Simulation summary

At the DD-RSH-CAM level, a C_{Al} center in luzonite Ga0.75Al0.25As (P-43m) (atomically ordered alloy) (remark: a charge may not be stable; this method missed its lab check on levels) shows a ZPL energy for hole capture by the 0 charge state of 1.26 eV, a reorganisation energy λ for hole capture by a centre of charge 0 of 0.17 eV, an average vibrational quantum for hole capture by a center of charge 0 of 27 meV, a lower limit on the Huang–Rhys factor for hole capture by a center of charge 0 of 6.2, a classical barrier for nonradiative hole capture in charge state 0 of 1.78 eV and a free-to-bound emission peak (radiative hole capture, initial q = 0) of 1.10 eV. According to rev-vdW-DF2, the band of the Hf-Cl stretch of Cl bonded to Hf (the lower in wavenumber of 2 such; one mode per cell) at the reacting site after the step HfCl4 → HfCl3* + Cl* on InAs(110), clean surface (A_cell = 1.6 nm²) (remark: the product may have lower forms) has a mean bond length ⟨r⟩ of the stretching bonds of 2.340 Å. At the PBEsol level, interstitial Pt (Pt_{i}) diffusion in alpha-Al2O3 (path: the lowest for long-range travel, charge 0) (remark: depends on the cell's size; a rival form or path lies close; not checked against measurements) shows a minimum eigenvalue of ΔPij = Pij(saddle) − ⟨Pij(ground state)⟩, averaged over orientations, P being the elastic dipole tensor (positive for expansion) of -2.6 eV, a middle principal value of the elastic dipole difference between the transition state and the orientational average of the ground state, positive for expansion of -0.9 eV and a largest principal value of the saddle-point elastic dipole tensor relative to the orientationally averaged ground-state dipole tensor (positive for lattice expansion) of 6.2 eV. According to PBEsol ΔSCF on r2SCAN+rVV10 geometries, an N atom (bonded to 2 C and Si, and to Zn of the surface) of intact adsorbed SiMe2(NMe2)2 on fluorinated wurtzite ZnO(10-10) with 11.9 F per nm² (θ = 0.75 nm⁻²) (remark: its lab check passed, but had no case like this; the surface is metastable, as it has a lower form; a bond of the surface opens) has an EB(N 1s) (adsorbate-free surface E_vac = 0, calibrated to one experimental line) of 405.65 eV. According to DD-PBE0 on HSE06 geometries, a Cr_{Si} center in sinoite (Si2N2O) (charge -2, spin 2, about C1 symmetry, nucleus: Cr with 1 O at 1.90 Å and 3 N at 1.97 to 2.10 Å, part of the defect and with the most spin) (remark: transition-metal guests' couplings missed their lab check; the orbital term is left out, and may be large) has a ⁵³Cr isotropic hyperfine parameter a of 25.8 MHz and a ⁵³Cr dipolar hyperfine coupling A_dip (A∥ = A_iso + 2A_dip) of -4.98 MHz. At the r2SCAN on HSE06 geometries level, Ga_{Mg}–H_{i} in cubic MgO (Fm-3m) (charge +1, spin 1/2, about C4v symmetry, nucleus: Mg with 6 O at 2.04 to 2.20 Å and 1 H at 2.28 Å, 2.28 Å from the atom with the most spin, mean of 4 alike) (remark: this charge is never the stable one; the isotropic part lacks core polarization) shows an isotropic hyperfine constant a(²⁵Mg) of 0.56 MHz and an axial component b of the ²⁵Mg hyperfine tensor (A∥ = A_iso + 2b) of -0.13 MHz. At the r2SCAN+rVV10//rev-vdW-DF2 level, the reaction Cu(Me-amd)* → Cu(CH3NC(CH3)NCH2)* + H* on Al-terminated θ-CuAl2(001) precovered with 21.9 Cu per nm² (1.46 nm² cell, Me-amd: N,N'-dimethylacetamidinate) (remark: the same calculation in rev-vdW-DF2 missed its lab check on clean surfaces' barriers; the surface itself rearranges; the layer rearranges into a lower form than its reference; an adsorbed state may be short-lived; the layer has a lower arrangement that the search missed; counts from the reactant's rearranged layer; the top may be too high, as its layer is in a higher form than the reactant's; the layer is metastable) shows an ETS − EIS, with the adsorbed reactant as initial state of 1.10 eV. According to PBEsol ΔSCF on r2SCAN geometries, an Al atom (bonded to 8 Ti at 2.69 to 3.12 Å, 1 Hf at 2.79 Å and 1 La at 3.18 Å; bonded to the added La; in the electrode's outer plane) at La on Hf's site (2.7 Å into the amorphous HfO2 from the electrode's outer plane) in a stack of Ti3AlC(001)/a-HfO2/Ti3AlC(001) stack (remark: atoms' shifts narrowly missed their lab check; one small model of the interface; the stack's own moments are left out) has an Al 2p BE (vs. EF, calibrated to one measured line) of 71.94 eV. According to harmonic transition-state theory on optB88-vdW//rev-vdW-DF2, the reaction SiCl4* → SiCl3* + Cl* on Si-terminated TaSi2(10-12) precovered with 7.9 Cl per nm² (1.53 nm² cell) (remark: the same calculation in rev-vdW-DF2 missed its lab check on clean surfaces' barriers; the surface itself rearranges; the layer rearranges into a lower form than its reference; the layer has a lower arrangement that the search missed; the barrier may be too high, as the path starts above the reactants' lowest state; counts from the reactant's rearranged layer; the top may be too high, as its layer is in a higher form than the reactant's; may include a further rebuilding of the surface; DFT didn't follow the whole path; may be too fast, as any rise to the separated fragments isn't counted) has a log10 k_fwd (s⁻¹) at 200 °C of -11.3, a log10 k_fwd (s⁻¹) at 300 °C of -7.3 and a log10 k_fwd (s⁻¹) at 400 °C of -4.5. According to r2SCAN+rVV10//rev-vdW-DF2, C2H4 adsorbed on Hf/N-terminated HfN(100) (remark: the same calculation in rev-vdW-DF2 missed its lab check) has a surface binding energy of the adsorbate, Eb (negative if bound) of -1.46 eV and a formation energy ΔEf with respect to gaseous CH4 and H2 of 1.16 eV. According to HSE06 (partly with r2SCAN force constants) + T-matrix and Boltzmann transport, a Cr_{Ga} center in β-Ga2O3 (octahedrally coordinated Ga site, +1 charge state, spin with 2 unpaired electrons, without carrier scattering, 1e20 cm⁻³ defects, at 300 K, single-mode RTA) (remark: the same calculation in r2SCAN missed its lab check on dopants that give free carriers; the defect's scattering is probably a little low; leaves out scattering by the defect's spin or reorientation; the change in the bonds probably reaches beyond the atoms calculated) has a 50% accumulation frequency of the lattice thermal conductivity of 2.2 THz and a phonon MFP at 50% thermal conductivity accumulation of 66 nm. At the PBEsol on HSE06 geometries level, B_{Al}–Li_{Al} in w-AlN (charge 0, spin 1, about C1 symmetry, nucleus: Al with 4 N at 1.87 to 1.91 Å, 4.57 Å from the atom with the most spin) shows a ²⁷Al CQ of 4.60 MHz and an atomic spin population (Voronoi partitioning) of -0.001 electrons. At the harmonic transition-state theory on r2SCAN+rVV10//rev-vdW-DF2 level, the reaction Rh(EtCp)(cod)* → Rh(cyclo[CCH2CH2CHCHCH2CH2CH])(EtCp)* + H* on Rh(211) precovered with 11.2 H per nm² (1.78 nm² cell, cod: 1,5-cyclooctadiene) (remark: the same calculation in rev-vdW-DF2 missed its lab check on clean surfaces' barriers; the barrier may be too high, as the path starts above the reactants' lowest state; the slab's lower magnetic state isn't used; may be too fast, as any rise to the separated fragments isn't counted) shows a common logarithm of the reaction probability per surface collision from the gas phase at 300 °C, layer blocking not included of 0.0. According to LC-ωPBE-D3(BJ)/SMD//B3LYP-D4, Al–N bond cleavage in Al(OH)F(H2O)-NHAl(OH)2(H2O) (a cluster model of AlN) by F⁻ in aqueous solution (3 additional explicit water molecules, 1 M etchant, pathway in which the metal first binds the incoming group) (remark: this method missed its lab check; includes the metal's uptake of water; the metal may hold too few waters; forms with a further bridge, which can be much lower, were left out) has a G(reactant complex) − G(separated reactants) at 25 °C of 1.5 kJ/mol, a ΔG_TS1 referenced to the separate reactants (Al–F bond making and H transfer, T = 25 °C) of 14.4 kJ/mol, a G(intermediate) − G(separated reactants) at 25 °C (bond intact, new non-aqua ligand on the metal) of -20.8 kJ/mol, a Gibbs free energy of TS2 (Al–N bond cleavage) relative to the separated reactants at 25 °C of 28.2 kJ/mol and a ΔG(separated reactants → product complex) at 25 °C of -60.3 kJ/mol. According to r2SCAN, substitutional Co at the Al site of the Σ5 (310)[001] symmetric tilt grain boundary in CsCl-type RhAl (one impurity atom per 0.84 nm²) (remark: not checked against measurements) has a Rice-Wang strengthening energy per solute atom (positive = strengthening, negative = embrittling), solute in its most stable site on either fracture surface of 0.41 eV, a ΔW_sep (solute at its lowest-energy fracture-surface site) of 0.08 J/m2 and a solute segregation energy to the free surface of RhAl, substitutional bulk reference, most favourable site on either fracture surface (negative favours segregation) of 0.14 eV. According to TASK on r2SCAN geometries, Zn2SnO4 (P4122) with Sb on 12.5% of the Sn sites (1.5×10²¹ cm⁻³) (periodic array of neutral dopants, at the undoped r2SCAN lattice, no spin-orbit coupling) (remark: not checked against measurements) has a dopant scattering strength for electrons 1.69 eV from the band edge at scattering vector 0.81 Å⁻¹, as rms matrix element times cell volume of 96 eV Å³. At the r2SCAN level, molybdenum-doped α-Ga2O3 (R-3c), 3.12% Ga-site substitution, 1.3×10²¹ cm⁻³ (neutral dopants arranged periodically, fixed undoped r2SCAN cell, without spin-orbit interaction) (remark: not checked against measurements) shows a calculated mean energy of the majority-spin Mo d level in the gap relative to the VBM of 2.80 eV, a calculated majority-spin in-gap Mo d level, bottom relative to E_VBM of 2.75 eV, a calculated upper edge of the majority-spin Mo d in-gap level relative to the VBM of 2.88 eV, an occupancy of the majority-spin Mo d-like gap state of 100 % and a Mo weight of the majority-spin Mo d level in the band gap of 79 %. At the rev-vdW-DF2 level, gaseous Zr2(C7H17N2O)2(OEt)6 (C7H17N2O has SMILES CN(C)CC([O-])CN(C)C) (from the crystal with space group P-1, 2 formula units per primitive cell, hypothetical packing copied from the Ti analogue, an ordered model of a disordered crystal) shows an electric dipole moment of 0.43 D, an average length of the Zr–O bonds of 2.072 Å, an average length of the Zr–N bonds of 2.542 Å and a mean Zr–Zr distance across the bridging ligands of 3.590 Å. At the PBEsol level, the band of the Hf-Cl stretch of Cl bonded to Hf (the lower in wavenumber of 2 such; one mode per cell) at the reacting site after the step Ta-O-H* + HfCl4 → Ta-O-HfCl3* + HCl (earlier: TaCl5 binds at O-H and loses Cl as HCl, then H2O replaces the grafted group's Cl with OH, releasing HCl (four times)) on α-cristobalite SiO2(101) surface with 4.9 single silanol groups per nm² (A_cell = 1.6 nm²) (remark: not checked against measurements; the product may have lower forms; less sure, as it couples to atoms that were held) shows an infrared band strength per cell for out-of-plane polarisation of 0.2 km/mol. According to r2SCAN-D4/SMD//B3LYP-D4, aqueous Si-Ge scission with OH⁻ as the etching species (Si(OH)F2-GeH3 cluster for SiGe) (microsolvated by 3 extra waters, 1 mol/L etchant, associative route) (remark: this method missed its lab check) has a ΔG(separated reactants → product complex) at 25 °C of -142.8 kJ/mol. According to optB88-vdW//rev-vdW-DF2, the reaction Ni(iPr-dad)2* → Ni(iPr-dad)* + iPr-dad* on Al/Ni-terminated NiAl(110) precovered with 12.2 Al per nm² (1.64 nm² cell, iPr-dad: 1,4-diisopropyl-1,4-diazabutadiene) (remark: the same calculation in rev-vdW-DF2 missed its lab check on clean surfaces' barriers; the barrier may be too high, as the path starts above the reactants' lowest state; no saddle was found on the path) has a barrier along the proposed path, relative to the adsorbed reactant of 1.62 eV and a barrier along the proposed path, relative to the gas-phase reactant of 0.24 eV. At the RPBE//rev-vdW-DF2 level, the reaction AlH(CH3)2* → AlH(CH3)* + CH3* on Al-terminated RuAl(100) precovered with 2.5 (EtCp) per nm² (lateral cell area: 1.61 nm²) (remark: the barrier may be too high, as the path starts above the reactants' lowest state; the layer rearranges into a higher form than its reference, and a lower one may exist; the search may have missed a lower arrangement of the layer; the barrier may be too low, as DFT didn't follow the whole path) shows a transition-state level on the energy profile, with the gas-phase reactant as zero of 2.09 eV. At the ωB97M-V/C-PCM//B3LYP-D4 level, the H2O2-induced oxidation in water of the Ge–S linkage in a GeH2(OH)–SGeH3 cluster representing GeS2 (reactants plus 3 explicit H2O, etchant conc. 1 M, multistep oxidative route) (remark: this method missed its lab check; B3LYP-D4 and ωB97M-V disagree, so the saddle may be misplaced; probably too high, as this functional overestimates saddles with a long O-O bond) shows a log₁₀(k_TST/s⁻¹) per bond (25 °C, [etchant] = 1 M) of -14.3. According to PW6B95-D3(BJ)//ωB97X-D3(BJ), an intermediate species in the gas-phase formation of GeH3SiCl3 from SiHCl3 and GeH2 via insertion (on the singlet surface but off the reaction path, with the old bonds as well as the new) (remark: not checked against measurements) has a H_rel (298 K, separated reactants as zero) of -54.5 kJ/mol.